At the r2SCAN+SOC level, Ta2Ti2Cu3 (P3m1) shows a volume of 14.7 Å³/atom.

At the HSE06 hybrid DFT level, a neutral scandium vacancy defect in YSc$_{2}$Hf$_{3}$N$_{6}$ (C2/m, No. 12) (36-atom cell) shows a density of states within about 0.4 eV of the Fermi level of 0.177 states/eV per atom.

According to r2SCAN meta-GGA, a neutral Ge vacancy (site 4 of 4) in Rh3IrGe4 (Pm) (32-atom cell) has a mean outward shift of the defect site's first shell of neighbours of 0.011 Å and a largest shift of a host atom of 0.108 Å.

At the DFT (PBEsol) level, GaAlBi$_{2}$(11$\bar{2}$0) (R3m, No. 160) (9.0 Å film) shows a surface energy of 0.43 J/m2.

According to HISS, a neutral silver vacancy defect in Cs$_{2}$AgF$_{5}$ (P4/mmm, No. 123) (32-atom cell) (remark: doubtful: the moment doesn't fit the electron count, so bands are partly filled on this k-mesh) has a calculated widest gap near the Fermi level of 0.858 eV, a calculated gap between filled and empty levels of 0.000 eV, a net spin moment of the cell of 2 μB and a largest spin moment on one atom of 0.428 μB.

At the r2SCAN meta-GGA level, V$_{2}$CoNi$_{2}$Si$_{4}$(11$\bar{2}$0) (P3m1, No. 156) (3.8 Å film) shows a work function of 4.56 eV.

At the HSE06 hybrid DFT level, Ir$_{2}$Co$_{3}$Ag(11$\bar{2}$0) (P3m1, No. 156) (6.6 Å film) shows a density of states within about 0.2 eV of the Fermi level of 0.292 states/eV per atom, a spin polarisation near the Fermi level of 2.81 % and a largest spin moment on one atom of 2.251 μB.

According to DFT (PBEsol), neutral antisite gold on the rhodium sublattice in La$_{2}$Rh$_{2}$Au (Cmmm, No. 65) (25-atom cell, from the pure elements) has a formation energy of -0.18 eV.

At the r2SCAN meta-GGA level, Cr$_{2}$Rh$_{5}$ (C2/c, No. 15) shows a lattice constant a of 11.67 Å, a lattice constant b of 4.624 Å, a lattice constant c of 6.804 Å, a density of 11.23 g/cm³, a mean distance to the nearest neighbour of 2.539 Å and a β of the conventional cell of 95.11 °.

According to MACE-MPA-0 (machine-learned potential), Ca3RhIn3Ge2 (P-62m) (remark: without LO-TO splitting) has a highest zone-center phonon frequency of 170 cm-1.

According to DFT-LDA, a neutral nickel vacancy defect (4-fold site) in TiCoNi$_{2}$Si$_{2}$ (P2$_{1}$/m, No. 11) (24-atom cell, from the pure elements) (remark: doubtful: it includes the strain energy of another functional's geometry) has a formation energy of 1.98 eV.

According to SevenNet-l3i5 (machine-learned potential), substitutional sulfur on the oxygen site (next to 1 Ti) in K$_{2}$Ti$_{2}$O$_{5}$ (C2/m, No. 12) (1 in 20) has a substitution energy of 2.46 eV.

At the r2SCAN meta-GGA level, substitutional tantalum on the silver site in AgNCO (P2$_{1}$/m, No. 11) (1 in 8) shows a net spin moment of the cell of 2 μB and a largest spin moment on one atom of 0.725 μB.

At the MS-B86bl level, Cu$_{3}$O$_{2}$F$_{2}$(010) (P2$_{1}$/c, No. 14) (12.0 Å film) shows a net magnetic moment of 0.43 μB/atom.

According to HISS, IrCo$_{2}$ (P$\bar{6}$m2, No. 187) (remark: not the ground state) has a calculated band gap of 0.00 eV.

At the HSE06 hybrid DFT level, a (11$\bar{2}$0) thin film of FePt$_{2}$Au (about 8 Å thick, with Cu for the outermost Au) shows a calculated band gap of 0.00 eV.

At the DFT (PBEsol) level, GdY2Ag3In3 (Amm2) shows a formation energy of -0.49 eV/atom.

According to DFT (PBEsol), Ta$_{5}$Rh (Cmmm, No. 65) has a calculated band gap of 0.00 eV.

At the mTASK level, a 2D form of Ag$_{2}$HfCl$_{6}$ (P$\bar{3}$1m, No. 162) (2 layers) shows a calculated smallest direct gap of 3.904 eV.

At the DD-RSH-CAM level, substitutional chromium on the gallium site in zincblende GaN (F$\bar{4}$3m, No. 216) (3.7% Cr) shows a net spin moment of the cell of 3 μB and a largest spin moment on one atom of 2.895 μB.

According to HSE06 hybrid DFT, Mg$_{3}$S$_{2}$Se(010) (Immm, No. 71) (5.3 Å film) has a calculated band gap of 3.45 eV.

According to PET-OMat-S (machine-learned potential), AuCu$_{4}$Ag$_{2}$In$_{2}$ (C2/m, No. 12) (remark: doubtful: the cell and its end members may not have kept one structure) has an energy of mixing from AuAg6In2 and AuCu6In2 in the C2/m structure of 38.19 meV/atom.

At the HSE06 hybrid DFT level, substitutional erbium on the aluminum site (site 2 of 4) in Al$_{6}$N$_{5}$As (R3, No. 146) (1 in 12) (remark: doubtful) shows a calculated widest gap near the Fermi level of 2.752 eV.

According to DFT (PBEsol), Pb$_{7}$Sn$_{2}$ (P$\bar{3}$1m, No. 162) has a volume of 29.1 Å³/atom.

At the r2SCAN meta-GGA level, InGaAsSb (Pmm2, No. 25) shows a lattice constant a of 4.309 Å, a lattice constant b of 4.335 Å and a lattice constant c of 18.45 Å.

At the MGGAC level, substitutional iodine on the tellurium site in CrPd$_{5}$Te (P4/mmm, No. 123) (1 in 4) (remark: not the ground state) shows a density of states within about 0.4 eV of the Fermi level of 0.751 states/eV per atom, a spin polarisation near the Fermi level of 53.71 %, a net spin moment of the cell of 16.04 μB and a largest spin moment on one atom of 3.691 μB.

At the r2SCAN meta-GGA level, frankdicksonite (BaF$_{2}$) shows a shear modulus (Hill average) of 25.61 GPa, a Young's modulus (Hill average) of 67.42 GPa, an elastic constant C11 of 94.10 GPa, an elastic constant C12 of 44.58 GPa, an elastic constant C44 of 26.20 GPa and a Poisson's ratio (Hill average) of 0.316. In experiments on BaF2 (Fm-3m), the shear modulus is 25.1 GPa (fluorite), the Young's modulus is 65.8 GPa, the C11 is 89.1 GPa (300 K), the C12 is 40 GPa (single crystal, 300 K, adiabatic), the C44 is 26.44 GPa (cubic, single crystal, 195 K) and the Poisson's ratio is 0.309 (fluorite, 298 K, Hill average, pulse superposition).

At the DFT (PBEsol) level, BaInAuGe$_{2}$ (I4mm, No. 107) shows a density of states within about 0.4 eV of the Fermi level of 0.358 states/eV per atom.

According to DFT (PBEsol), substitutional phosphorus on the carbon site (next to 3 Hf, 1 Nb and 2 Ta) in Hf$_{3}$Ta$_{4}$NbC$_{8}$ (P2/m, No. 10) (1 in 16) has a density of states within about 0.4 eV of the Fermi level of 0.290 states/eV per atom.

According to HSE06 hybrid DFT, Cd substituting for Au in TmNi4Au (F-43m) (1 in 4) (remark: doubtful: the cells may be in different spin or electronic states, so their differences needn't come from the stated change) has a density of states within about 0.4 eV of the Fermi level of 0.660 states/eV per atom, a spin polarisation near the Fermi level of -75.17 %, a net spin moment of the cell of 13.29 μB and a largest spin moment on one atom of 1.494 μB.

According to r2SCAN meta-GGA, a neutral yttrium vacancy defect in Y$_{2}$ScAs$_{2}$ (P4/mbm, No. 127) (30-atom cell) has a mean outward shift of the defect site's first shell of neighbours of -0.049 Å and a largest shift of a host atom of 0.353 Å.

According to r2SCAN meta-GGA, the (100) surface of CuIn2AsSe2 (I-4m2) (8.4 Å film) has an electron affinity of 4.43 eV.